Compound & System & Method & Remark & Result \\
\hline
polar orthorhombic (Pca21) Hf$_{0.25}$Zr$_{0.75}$O$_{2}$ with Mg on 6.25% of the cation sites and compensating vacancies on 3.12% of the O sites & cell and ions relaxed to zero stress, single Zr$_{23}$Hf$_{7}$Mg$_{2}$O$_{62}$ SQS cell, single-domain state, 1 along the long axis, 3 along P measured from the fluorite phase & r2SCAN+rVV10 & not checked against measurements & elastic modulus C44 73 GPa; elastic modulus C55 75 GPa; elastic modulus C66 101 GPa \\
bare, unpassivated (10$\bar{1}$0) GaN & C atom (bonded to 3 H and C; one of 3 alike) of intact adsorbed AlEt3, areal coverage of 1.01 per square nanometer & r2SCAN ΔSCF on r2SCAN+rVV10 geometries & not checked against measurements; at best metastable, as a reacted form is lower & carbon 1s core-electron binding energy shift (ΔCEBE) relative to the C site bonded to 3 H and one C in gaseous Al(C2H5)3 -0.44 eV; carbon 1s initial-state core-level shift relative to C bonded to 3 H and C in gaseous AlEt3 1.24 eV; final-state part of the C 1s XPS binding-energy shift relative to C bonded to 3 H and C in isolated AlEt3 -1.68 eV \\